According to r²SCAN, Na2Ag2CuCl6 in C2/m has a volume of 22 Å³/atom.

At the r²SCAN level, Pt2Ag4Au3 in P-1 shows a volume of 17 Å³/atom.

According to r²SCAN, Fe2Al3 in I4/mmm has a volume of 12 Å³/atom.

According to r²SCAN, Ti6Nb2Pd in P-1 has a volume of 17 Å³/atom.

At the r²SCAN level, Cs3GdV2O8 in P-3m1 shows a volume of 19 Å³/atom.

At the r²SCAN level, KUTaO6 in Imma shows a volume of 17 Å³/atom.

At the r²SCAN+rVV10 level, AgCrTe4 in P2/m shows a volume of 28 Å³/atom.

According to r²SCAN, Ti3RhPtIn3 in P-6 has a volume of 18 Å³/atom.